Calculated properties

formula; symmetry; case; method; remark; result
initially bare W(110), after adding 14.2 O per nm²; -; one impact of a neutral 15 eV Ar atom, incident along the normal, aimed at a point 0.1 Å from the middle of the widest gap between the top atoms, on a line that passes 1.47 Å from O 1.2 Å above the top and 1.59 Å from O 1.2 Å above the top, slab at 0 K, depths below the host's highest atom, negative above it; r2SCAN molecular dynamics; one trajectory, not a mean; lattice kinetic energy of the slab at time 235.3 fs 2.35 eV
Al; Fm-3m; randomly placed Hf atoms on Al sites, 12.0 per 100 lattice sites; PBEsol; -; "root-mean-square displacement of atoms from their ideal lattice positions 0.10 angstrom; peak principal strain w.r.t. the perfect crystal of equal volume, any cell, error up to 2 percentage points 0.8 %"
(101) surface of α-cristobalite SiO2 with 4.9 F/nm²; -; "etch step (*O)2SiF2 + Cl(g) → (*O)SiClF2 + *O• (Cl• breaking the Si-O back bond, from the Si side; once the site has reacted with 1 HF), 1.63 nm² supercell"; RPBE//r2SCAN+rVV10; "not checked against measurements; without the halogen atom's spin-orbit coupling"; "binding energy of the reactant on the surface before reaction (negative if bound) 0.13 eV; reaction energy relative to the separated reactants 0.84 eV"
Mo(C6H6)2(a) → Mo(C6H6)(a) + C6H6(a) on Mo(110) precovered with 9.1 × 10¹⁴ NH/cm²; -; supercell area of 1.75 nm²; optB88-vdW//rev-vdW-DF2; "the same calculation in rev-vdW-DF2 missed its lab check on clean surfaces' barriers; the layer has a lower arrangement that the search missed; the barrier may be too high, as the path starts above the reactants' lowest state; the saddle has no imaginary mode on a rigid slab; any barrier to entering the layer is left out; DFT didn't follow the whole path"; apparent activation energy relative to the gas-phase reactant -0.05 eV